Relaxed structures from a DFT study of CO adsorbed on Si-terminated NiSi2(111) precovered with 15.6 Si per nm²

They can include metastable forms and reference structures, such as a clean host or a free molecule. Learned potentials proposed many of the starting structures, and made any amorphous part.

A slab (CNi36OSi90), relaxed in rev-vdW-DF2 with the first 54 atoms held:
128
Lattice="11.5344 0 0 -5.7672 9.9891 0 0 0 30" pbc="T T F"
Si 0 2.22 6
Si 3.845 2.22 6
Si 7.69 2.22 6
Si -1.922 5.55 6
Si 1.922 5.55 6
Si 5.767 5.55 6
Si -3.845 8.879 6
Si 0 8.879 6
Si 3.845 8.879 6
Ni 1.922 1.11 6.785
Ni 5.767 1.11 6.785
Ni 9.612 1.11 6.785
Ni 0 4.44 6.785
Ni 3.845 4.44 6.785
Ni 7.69 4.44 6.785
Ni -1.922 7.769 6.785
Ni 1.922 7.769 6.785
Ni 5.767 7.769 6.785
Si 0 0 7.57
Si 3.845 0 7.57
Si 7.69 0 7.57
Si -1.922 3.33 7.57
Si 1.922 3.33 7.57
Si 5.767 3.33 7.57
Si -3.845 6.659 7.57
Si 0 6.659 7.57
Si 3.845 6.659 7.57
Si 1.922 1.11 9.139
Si 5.767 1.11 9.139
Si 9.612 1.11 9.139
Si 0 4.44 9.139
Si 3.845 4.44 9.139
Si 7.69 4.44 9.139
Si -1.922 7.769 9.139
Si 1.922 7.769 9.139
Si 5.767 7.769 9.139
Ni 0 0 9.924
Ni 3.845 0 9.924
Ni 7.69 0 9.924
Ni -1.922 3.33 9.924
Ni 1.922 3.33 9.924
Ni 5.767 3.33 9.924
Ni -3.845 6.659 9.924
Ni 0 6.659 9.924
Ni 3.845 6.659 9.924
Si 0 2.22 10.709
Si 3.845 2.22 10.709
Si 7.69 2.22 10.709
Si -1.922 5.55 10.709
Si 1.922 5.55 10.709
Si 5.767 5.55 10.709
Si -3.845 8.879 10.709
Si 0 8.879 10.709
Si 3.845 8.879 10.709
Si -1.9 3.316 12.278
Si 1.945 3.316 12.277
Si 5.79 3.316 12.277
Si -3.822 6.646 12.278
Si 0.023 6.646 12.278
Si 3.868 6.646 12.277
Si -5.744 9.976 12.276
Si -1.899 9.976 12.278
Si 1.945 9.976 12.277
Ni 0.022 2.206 13.066
Ni 3.867 2.207 13.067
Ni 7.712 2.206 13.066
Ni -1.9 5.536 13.069
Ni 1.945 5.537 13.067
Ni 5.79 5.537 13.067
Ni -3.823 8.866 13.067
Ni 0.023 8.866 13.067
Ni 3.868 8.867 13.064
Si 1.945 1.097 13.863
Si 5.79 1.097 13.863
Si 9.635 1.096 13.863
Si 0.023 4.425 13.863
Si 3.868 4.426 13.863
Si 7.712 4.425 13.863
Si -1.9 7.757 13.862
Si 1.947 7.757 13.861
Si 5.789 7.756 13.862
Si 0.039 2.196 15.418
Si 3.884 2.197 15.418
Si 7.729 2.196 15.418
Si -1.883 5.526 15.422
Si 1.962 5.527 15.418
Si 5.806 5.527 15.418
Si -3.806 8.857 15.419
Si 0.04 8.857 15.419
Si 3.885 8.858 15.415
Ni 1.968 1.083 16.226
Ni 5.814 1.083 16.225
Ni 9.659 1.082 16.226
Ni 0.047 4.411 16.224
Ni 3.891 4.413 16.225
Ni 7.736 4.411 16.224
Ni -1.875 7.743 16.224
Ni 1.972 7.744 16.222
Ni 5.812 7.743 16.223
Si -1.88 3.304 16.97
Si 1.966 3.304 16.971
Si 5.809 3.305 16.97
Si -3.803 6.634 16.964
Si 0.046 6.635 16.962
Si 3.888 6.634 16.969
Si -5.725 9.964 16.971
Si -1.879 9.965 16.969
Si 1.966 9.965 16.97
Si 1.87 1.137 18.638
Si 5.721 1.136 18.638
Si 9.562 1.134 18.639
Si -0.049 4.459 18.638
Si 3.795 4.467 18.638
Si 7.639 4.461 18.639
Si -1.974 7.799 18.636
Si 1.881 7.8 18.634
Si 5.71 7.8 18.635
Si 3.799 0.028 19.586
Si 7.645 0.024 19.596
Si 11.488 0.025 19.596
Si 1.878 3.353 19.594
Si 5.72 3.353 19.593
Si 9.566 3.35 19.59
Si -0.04 6.683 19.564
Si 3.798 6.684 19.596
Si 7.637 6.683 19.572
C -1.897 6.738 22.58
O -1.919 7.767 23.058

A slab (CNi36OSi90), relaxed in rev-vdW-DF2 with the first 54 atoms held:
128
Lattice="11.5344 0 0 -5.7672 9.9891 0 0 0 30" pbc="T T F"
Si 0 2.22 6
Si 3.845 2.22 6
Si 7.69 2.22 6
Si -1.922 5.55 6
Si 1.922 5.55 6
Si 5.767 5.55 6
Si -3.845 8.879 6
Si 0 8.879 6
Si 3.845 8.879 6
Ni 1.922 1.11 6.785
Ni 5.767 1.11 6.785
Ni 9.612 1.11 6.785
Ni 0 4.44 6.785
Ni 3.845 4.44 6.785
Ni 7.69 4.44 6.785
Ni -1.922 7.769 6.785
Ni 1.922 7.769 6.785
Ni 5.767 7.769 6.785
Si 0 0 7.57
Si 3.845 0 7.57
Si 7.69 0 7.57
Si -1.922 3.33 7.57
Si 1.922 3.33 7.57
Si 5.767 3.33 7.57
Si -3.845 6.659 7.57
Si 0 6.659 7.57
Si 3.845 6.659 7.57
Si 1.922 1.11 9.139
Si 5.767 1.11 9.139
Si 9.612 1.11 9.139
Si 0 4.44 9.139
Si 3.845 4.44 9.139
Si 7.69 4.44 9.139
Si -1.922 7.769 9.139
Si 1.922 7.769 9.139
Si 5.767 7.769 9.139
Ni 0 0 9.924
Ni 3.845 0 9.924
Ni 7.69 0 9.924
Ni -1.922 3.33 9.924
Ni 1.922 3.33 9.924
Ni 5.767 3.33 9.924
Ni -3.845 6.659 9.924
Ni 0 6.659 9.924
Ni 3.845 6.659 9.924
Si 0 2.22 10.709
Si 3.845 2.22 10.709
Si 7.69 2.22 10.709
Si -1.922 5.55 10.709
Si 1.922 5.55 10.709
Si 5.767 5.55 10.709
Si -3.845 8.879 10.709
Si 0 8.879 10.709
Si 3.845 8.879 10.709
Si -1.899 3.316 12.277
Si 1.946 3.316 12.276
Si 5.79 3.316 12.278
Si -3.822 6.646 12.277
Si 0.023 6.646 12.277
Si 3.867 6.646 12.277
Si -5.744 9.976 12.277
Si -1.899 9.976 12.278
Si 1.945 9.976 12.278
Ni 0.023 2.208 13.064
Ni 3.868 2.207 13.068
Ni 7.712 2.207 13.069
Ni -1.898 5.536 13.065
Ni 1.944 5.535 13.064
Ni 5.79 5.536 13.067
Ni -3.822 8.866 13.067
Ni 0.022 8.866 13.069
Ni 3.867 8.867 13.067
Si 1.944 1.097 13.861
Si 5.79 1.097 13.863
Si 9.637 1.097 13.861
Si 0.023 4.426 13.864
Si 3.867 4.427 13.861
Si 7.714 4.427 13.862
Si -1.9 7.754 13.861
Si 1.946 7.754 13.861
Si 5.79 7.756 13.862
Si 0.04 2.199 15.414
Si 3.884 2.197 15.42
Si 7.73 2.197 15.421
Si -1.881 5.526 15.416
Si 1.961 5.525 15.414
Si 5.806 5.527 15.418
Si -3.806 8.856 15.418
Si 0.04 8.855 15.421
Si 3.883 8.857 15.418
Ni 1.967 1.084 16.222
Ni 5.815 1.082 16.229
Ni 9.661 1.085 16.221
Ni 0.047 4.412 16.229
Ni 3.89 4.413 16.223
Ni 7.738 4.413 16.222
Ni -1.875 7.74 16.222
Ni 1.969 7.739 16.221
Ni 5.812 7.743 16.225
Si -1.878 3.306 16.971
Si 1.965 3.305 16.971
Si 5.811 3.307 16.961
Si -3.803 6.635 16.968
Si 0.043 6.633 16.971
Si 3.888 6.635 16.969
Si -5.725 9.964 16.969
Si -1.881 9.962 16.961
Si 1.969 9.962 16.962
Si 1.864 1.144 18.636
Si 5.716 1.139 18.636
Si 9.571 1.145 18.634
Si -0.05 4.468 18.642
Si 3.786 4.473 18.636
Si 7.649 4.471 18.636
Si -1.97 7.788 18.636
Si 1.872 7.787 18.634
Si 5.717 7.798 18.636
Si 3.791 0.022 19.564
Si 7.65 0.022 19.559
Si 11.488 0.026 19.596
Si 1.875 3.357 19.6
Si 5.721 3.365 19.565
Si 9.568 3.356 19.6
Si -0.045 6.684 19.601
Si 3.799 6.687 19.596
Si 7.643 6.686 19.592
C 5.439 1.286 22.287
O 4.9 1.581 23.242

A slab (CNi36OSi90), relaxed in rev-vdW-DF2 with the first 54 atoms held:
128
Lattice="11.5344 0 0 -5.7672 9.9891 0 0 0 30" pbc="T T F"
Si 0 2.22 6
Si 3.845 2.22 6
Si 7.69 2.22 6
Si -1.922 5.55 6
Si 1.922 5.55 6
Si 5.767 5.55 6
Si -3.845 8.879 6
Si 0 8.879 6
Si 3.845 8.879 6
Ni 1.922 1.11 6.785
Ni 5.767 1.11 6.785
Ni 9.612 1.11 6.785
Ni 0 4.44 6.785
Ni 3.845 4.44 6.785
Ni 7.69 4.44 6.785
Ni -1.922 7.769 6.785
Ni 1.922 7.769 6.785
Ni 5.767 7.769 6.785
Si 0 0 7.57
Si 3.845 0 7.57
Si 7.69 0 7.57
Si -1.922 3.33 7.57
Si 1.922 3.33 7.57
Si 5.767 3.33 7.57
Si -3.845 6.659 7.57
Si 0 6.659 7.57
Si 3.845 6.659 7.57
Si 1.922 1.11 9.139
Si 5.767 1.11 9.139
Si 9.612 1.11 9.139
Si 0 4.44 9.139
Si 3.845 4.44 9.139
Si 7.69 4.44 9.139
Si -1.922 7.769 9.139
Si 1.922 7.769 9.139
Si 5.767 7.769 9.139
Ni 0 0 9.924
Ni 3.845 0 9.924
Ni 7.69 0 9.924
Ni -1.922 3.33 9.924
Ni 1.922 3.33 9.924
Ni 5.767 3.33 9.924
Ni -3.845 6.659 9.924
Ni 0 6.659 9.924
Ni 3.845 6.659 9.924
Si 0 2.22 10.709
Si 3.845 2.22 10.709
Si 7.69 2.22 10.709
Si -1.922 5.55 10.709
Si 1.922 5.55 10.709
Si 5.767 5.55 10.709
Si -3.845 8.879 10.709
Si 0 8.879 10.709
Si 3.845 8.879 10.709
Si -1.899 3.316 12.276
Si 1.946 3.316 12.278
Si 5.79 3.316 12.277
Si -3.822 6.646 12.277
Si 0.023 6.646 12.277
Si 3.868 6.646 12.277
Si -5.744 9.976 12.278
Si -1.9 9.976 12.278
Si 1.945 9.976 12.277
Ni 0.023 2.207 13.068
Ni 3.867 2.207 13.069
Ni 7.713 2.208 13.064
Ni -1.901 5.535 13.064
Ni 1.945 5.536 13.067
Ni 5.791 5.536 13.065
Ni -3.822 8.866 13.069
Ni 0.022 8.867 13.067
Ni 3.868 8.866 13.067
Si 1.945 1.097 13.863
Si 5.792 1.097 13.861
Si 9.634 1.097 13.861
Si 0.022 4.427 13.861
Si 3.869 4.428 13.861
Si 7.713 4.426 13.864
Si -1.899 7.754 13.861
Si 1.945 7.756 13.862
Si 5.79 7.754 13.861
Si 0.039 2.197 15.42
Si 3.886 2.197 15.421
Si 7.73 2.199 15.414
Si -1.884 5.525 15.414
Si 1.962 5.527 15.418
Si 5.808 5.526 15.416
Si -3.805 8.855 15.421
Si 0.038 8.857 15.418
Si 3.884 8.856 15.418
Ni 1.97 1.082 16.228
Ni 5.817 1.085 16.221
Ni 9.657 1.084 16.222
Ni 0.045 4.413 16.222
Ni 3.893 4.414 16.222
Ni 7.737 4.412 16.229
Ni -1.876 7.739 16.221
Ni 1.967 7.743 16.225
Ni 5.814 7.74 16.222
Si -1.88 3.305 16.971
Si 1.966 3.307 16.961
Si 5.811 3.306 16.971
Si -3.802 6.633 16.971
Si 0.043 6.635 16.969
Si 3.886 6.635 16.968
Si -5.726 9.963 16.961
Si -1.875 9.962 16.961
Si 1.965 9.964 16.969
Si 1.871 1.139 18.634
Si 5.726 1.145 18.634
Si 9.553 1.144 18.636
Si -0.059 4.473 18.636
Si 3.804 4.471 18.636
Si 7.64 4.468 18.642
Si -1.973 7.787 18.634
Si 1.872 7.798 18.636
Si 5.72 7.788 18.636
Si 3.805 0.022 19.557
Si 7.643 0.025 19.596
Si 11.48 0.022 19.564
Si 1.876 3.365 19.564
Si 5.723 3.356 19.601
Si 9.564 3.357 19.6
Si -0.046 6.687 19.596
Si 3.798 6.686 19.592
Si 7.644 6.684 19.6
C 1.607 1.284 22.264
O 1.08 1.583 23.225

A slab (CNi36OSi90), relaxed in rev-vdW-DF2 with the first 54 atoms held:
128
Lattice="11.5344 0 0 -5.7672 9.9891 0 0 0 30" pbc="T T F"
Si 0 2.22 6
Si 3.845 2.22 6
Si 7.69 2.22 6
Si -1.922 5.55 6
Si 1.922 5.55 6
Si 5.767 5.55 6
Si -3.845 8.879 6
Si 0 8.879 6
Si 3.845 8.879 6
Ni 1.922 1.11 6.785
Ni 5.767 1.11 6.785
Ni 9.612 1.11 6.785
Ni 0 4.44 6.785
Ni 3.845 4.44 6.785
Ni 7.69 4.44 6.785
Ni -1.922 7.769 6.785
Ni 1.922 7.769 6.785
Ni 5.767 7.769 6.785
Si 0 0 7.57
Si 3.845 0 7.57
Si 7.69 0 7.57
Si -1.922 3.33 7.57
Si 1.922 3.33 7.57
Si 5.767 3.33 7.57
Si -3.845 6.659 7.57
Si 0 6.659 7.57
Si 3.845 6.659 7.57
Si 1.922 1.11 9.139
Si 5.767 1.11 9.139
Si 9.612 1.11 9.139
Si 0 4.44 9.139
Si 3.845 4.44 9.139
Si 7.69 4.44 9.139
Si -1.922 7.769 9.139
Si 1.922 7.769 9.139
Si 5.767 7.769 9.139
Ni 0 0 9.924
Ni 3.845 0 9.924
Ni 7.69 0 9.924
Ni -1.922 3.33 9.924
Ni 1.922 3.33 9.924
Ni 5.767 3.33 9.924
Ni -3.845 6.659 9.924
Ni 0 6.659 9.924
Ni 3.845 6.659 9.924
Si 0 2.22 10.709
Si 3.845 2.22 10.709
Si 7.69 2.22 10.709
Si -1.922 5.55 10.709
Si 1.922 5.55 10.709
Si 5.767 5.55 10.709
Si -3.845 8.879 10.709
Si 0 8.879 10.709
Si 3.845 8.879 10.709
Si -1.899 3.317 12.277
Si 1.945 3.317 12.277
Si 5.791 3.317 12.277
Si -3.821 6.646 12.278
Si 0.023 6.646 12.278
Si 3.868 6.647 12.277
Si -5.743 9.976 12.276
Si -1.899 9.976 12.278
Si 1.946 9.976 12.277
Ni 0.022 2.206 13.064
Ni 3.868 2.207 13.067
Ni 7.714 2.206 13.065
Ni -1.9 5.537 13.069
Ni 1.945 5.537 13.067
Ni 5.79 5.537 13.067
Ni -3.822 8.866 13.068
Ni 0.023 8.866 13.069
Ni 3.868 8.868 13.064
Si 1.945 1.098 13.861
Si 5.792 1.098 13.861
Si 9.636 1.097 13.864
Si 0.024 4.425 13.861
Si 3.868 4.427 13.862
Si 7.712 4.425 13.862
Si -1.9 7.756 13.863
Si 1.948 7.757 13.861
Si 5.789 7.756 13.861
Si 0.039 2.196 15.414
Si 3.884 2.198 15.418
Si 7.731 2.197 15.416
Si -1.882 5.526 15.421
Si 1.961 5.528 15.418
Si 5.806 5.527 15.418
Si -3.805 8.857 15.42
Si 0.041 8.857 15.421
Si 3.886 8.859 15.414
Ni 1.968 1.084 16.222
Ni 5.817 1.085 16.222
Ni 9.659 1.083 16.229
Ni 0.047 4.409 16.221
Ni 3.89 4.414 16.225
Ni 7.737 4.411 16.223
Ni -1.875 7.742 16.229
Ni 1.972 7.745 16.221
Ni 5.813 7.744 16.223
Si -1.879 3.304 16.971
Si 1.966 3.305 16.969
Si 5.809 3.306 16.968
Si -3.803 6.633 16.962
Si 0.048 6.633 16.961
Si 3.888 6.635 16.969
Si -5.725 9.965 16.971
Si -1.878 9.967 16.96
Si 1.967 9.966 16.971
Si 1.864 1.145 18.636
Si 5.728 1.143 18.636
Si 9.563 1.14 18.642
Si -0.05 4.459 18.634
Si 3.795 4.47 18.636
Si 7.643 4.461 18.636
Si -1.974 7.8 18.635
Si 1.882 7.806 18.634
Si 5.71 7.805 18.636
Si 3.799 0.037 19.562
Si 7.646 0.028 19.601
Si 11.488 0.028 19.6
Si 1.877 3.359 19.596
Si 5.722 3.358 19.592
Si 9.568 3.356 19.6
Si -0.038 6.683 19.557
Si 3.799 6.686 19.596
Si 7.637 6.683 19.567
C -2.198 7.982 22.28
O -2.689 8.315 23.248

A slab (CNi36OSi90), relaxed in rev-vdW-DF2 with the first 54 atoms held:
128
Lattice="11.5344 0 0 -5.7672 9.9891 0 0 0 30" pbc="T T F"
Si 0 2.22 6
Si 3.845 2.22 6
Si 7.69 2.22 6
Si -1.922 5.55 6
Si 1.922 5.55 6
Si 5.767 5.55 6
Si -3.845 8.879 6
Si 0 8.879 6
Si 3.845 8.879 6
Ni 1.922 1.11 6.785
Ni 5.767 1.11 6.785
Ni 9.612 1.11 6.785
Ni 0 4.44 6.785
Ni 3.845 4.44 6.785
Ni 7.69 4.44 6.785
Ni -1.922 7.769 6.785
Ni 1.922 7.769 6.785
Ni 5.767 7.769 6.785
Si 0 0 7.57
Si 3.845 0 7.57
Si 7.69 0 7.57
Si -1.922 3.33 7.57
Si 1.922 3.33 7.57
Si 5.767 3.33 7.57
Si -3.845 6.659 7.57
Si 0 6.659 7.57
Si 3.845 6.659 7.57
Si 1.922 1.11 9.139
Si 5.767 1.11 9.139
Si 9.612 1.11 9.139
Si 0 4.44 9.139
Si 3.845 4.44 9.139
Si 7.69 4.44 9.139
Si -1.922 7.769 9.139
Si 1.922 7.769 9.139
Si 5.767 7.769 9.139
Ni 0 0 9.924
Ni 3.845 0 9.924
Ni 7.69 0 9.924
Ni -1.922 3.33 9.924
Ni 1.922 3.33 9.924
Ni 5.767 3.33 9.924
Ni -3.845 6.659 9.924
Ni 0 6.659 9.924
Ni 3.845 6.659 9.924
Si 0 2.22 10.709
Si 3.845 2.22 10.709
Si 7.69 2.22 10.709
Si -1.922 5.55 10.709
Si 1.922 5.55 10.709
Si 5.767 5.55 10.709
Si -3.845 8.879 10.709
Si 0 8.879 10.709
Si 3.845 8.879 10.709
Si -1.9 3.316 12.277
Si 1.945 3.316 12.277
Si 5.79 3.316 12.278
Si -3.822 6.646 12.278
Si 0.023 6.646 12.277
Si 3.868 6.646 12.278
Si -5.744 9.976 12.278
Si -1.899 9.976 12.277
Si 1.946 9.976 12.276
Ni 0.022 2.207 13.067
Ni 3.868 2.206 13.066
Ni 7.712 2.206 13.066
Ni -1.9 5.537 13.067
Ni 1.945 5.537 13.066
Ni 5.79 5.536 13.069
Ni -3.822 8.866 13.067
Ni 0.023 8.867 13.064
Ni 3.867 8.866 13.067
Si 1.945 1.097 13.863
Si 5.79 1.096 13.863
Si 9.635 1.097 13.863
Si 0.023 4.426 13.863
Si 3.867 4.425 13.863
Si 7.713 4.425 13.863
Si -1.898 7.757 13.861
Si 1.945 7.756 13.862
Si 5.79 7.757 13.862
Si 0.039 2.197 15.418
Si 3.885 2.196 15.418
Si 7.729 2.196 15.417
Si -1.883 5.527 15.418
Si 1.962 5.527 15.418
Si 5.807 5.526 15.422
Si -3.804 8.857 15.419
Si 0.041 8.858 15.414
Si 3.884 8.857 15.418
Ni 1.97 1.083 16.225
Ni 5.814 1.082 16.226
Ni 9.658 1.083 16.226
Ni 0.046 4.413 16.225
Ni 3.891 4.411 16.224
Ni 7.737 4.411 16.224
Ni -1.872 7.744 16.221
Ni 1.968 7.743 16.223
Ni 5.814 7.743 16.224
Si -1.879 3.304 16.971
Si 1.964 3.305 16.97
Si 5.81 3.304 16.97
Si -3.799 6.635 16.961
Si 0.043 6.634 16.969
Si 3.887 6.634 16.964
Si -5.724 9.965 16.969
Si -1.879 9.965 16.97
Si 1.965 9.964 16.971
Si 1.876 1.137 18.638
Si 5.718 1.135 18.638
Si 9.56 1.138 18.638
Si -0.049 4.468 18.638
Si 3.795 4.462 18.639
Si 7.641 4.459 18.638
Si -1.963 7.802 18.633
Si 1.866 7.801 18.635
Si 5.716 7.8 18.636
Si 3.8 0.025 19.596
Si 7.644 0.026 19.596
Si 11.489 0.029 19.586
Si 1.875 3.354 19.593
Si 5.722 3.351 19.59
Si 9.568 3.354 19.594
Si -0.046 6.684 19.596
Si 3.792 6.684 19.572
Si 7.651 6.684 19.562
C 5.81 6.74 22.568
O 5.795 7.771 23.042
